crystal & space group & functional & remark & result \\
\hline
C5H10Cl3MoO2 & P-1 & r²SCAN+rVV10 & - & elastic constant (C45) -1.2 GPa; elastic constant (C46) -0.6 GPa; elastic constant (C56) 0.2 GPa \\
Ba4RhSbO8 & Cmmm & r2SCAN & - & elastic constant (C44) 40.6 GPa; elastic constant (C55) 84.9 GPa; elastic constant (C66) 41.1 GPa \\
SrAg2ScF8 & P-1 & r2SCAN & - & elastic constant (C24) 3.3 GPa; elastic constant (C25) 1.0 GPa; elastic constant (C26) -5.9 GPa; elastic constant (C34) 12.7 GPa; elastic constant (C35) -3.4 GPa; elastic constant (C36) -7.0 GPa \\
Cs2KMn3F12 & C2/c & r²SCAN+U & - & elastic constant (C44) 15.8 GPa; elastic constant (C55) 14.4 GPa; elastic constant (C66) 20.8 GPa; elastic constant (C15) 1.3 GPa; elastic constant (C25) 2.3 GPa; elastic constant (C35) -0.6 GPa \\
La3NiGa3 & C2/m & r2SCAN & elastically unstable & elastic constant (C44) 19.3 GPa; elastic constant (C55) 13.3 GPa; elastic constant (C66) 6.6 GPa; elastic constant (C15) 3.4 GPa; elastic constant (C25) 9.7 GPa; elastic constant (C35) 1.9 GPa \\
CaMg6Zr & P4/mmm & r2SCAN & - & elastic constant (C11) 83.2 GPa; elastic constant (C12) 2.9 GPa; elastic constant (C13) 34.6 GPa; elastic constant (C33) 62.4 GPa; elastic constant (C44) 42.8 GPa; elastic constant (C66) 10.6 GPa \\
Bi2PdAuO6 & P2_1/c & r2SCAN & - & elastic constant (C44) 37.3 GPa; elastic constant (C55) 39.5 GPa; elastic constant (C66) 2.5 GPa; elastic constant (C15) -7.4 GPa; elastic constant (C25) -8.6 GPa; elastic constant (C35) -6.6 GPa \\
Ti4Sb & Imma & r2SCAN & - & elastic constant (C44) 19.0 GPa; elastic constant (C55) 65.1 GPa; elastic constant (C66) 44.8 GPa \\
InTi4N3 & P6_3/mmc & r2SCAN & - & elastic constant (C11) 412 GPa; elastic constant (C12) 103 GPa; elastic constant (C13) 111 GPa; elastic constant (C33) 359 GPa; elastic constant (C44) 139 GPa \\
Ta4Rh5Sb5 & I-4 & r2SCAN & - & elastic constant (C11) 231 GPa; elastic constant (C12) 117 GPa; elastic constant (C13) 124 GPa; elastic constant (C33) 233 GPa; elastic constant (C44) 72.9 GPa; elastic constant (C66) 61.6 GPa \\
MnPd9Sb2 & P4/mmm & r2SCAN & - & elastic constant (C11) 227 GPa; elastic constant (C12) 129 GPa; elastic constant (C13) 133 GPa; elastic constant (C33) 213 GPa; elastic constant (C44) 70.4 GPa; elastic constant (C66) 67.5 GPa \\
Ba11Nb6S28 & P1 & r²SCAN+rVV10 & - & elastic constant (C11) 67.3 GPa; elastic constant (C12) 29.5 GPa; elastic constant (C13) 25.6 GPa; elastic constant (C22) 71.4 GPa; elastic constant (C23) 27.1 GPa; elastic constant (C33) 100 GPa \\